Computed values

Crystal	Space group	Theory	Result
Zn5Se4S	I-4	r2SCAN with spin-orbit coupling	linear spin-splitting coefficient at the conduction band minimum (r2SCAN) 0.00 eV Å; Rashba-like share of the spin pattern at the bottom of the conduction band (r2SCAN meta-GGA) 0.00 %; ΔE_valley (VBM, r2SCAN) 0.000 meV
rhombohedral AlCdSbTe	R3m, #160	r2SCAN with spin-orbit coupling	linear spin-splitting coefficient at the conduction band minimum (r2SCAN) 0.15 eV Å; Rashba-like share of the spin pattern at the bottom of the conduction band (r2SCAN meta-GGA) 100 %; fraction of the CBM spin texture along a single axis (r2SCAN) 50 %; overall weight of one spin axis in the CB-edge spin texture with the r2SCAN meta-GGA 50 %; ΔE_valley (VBM, r2SCAN) 0.000 meV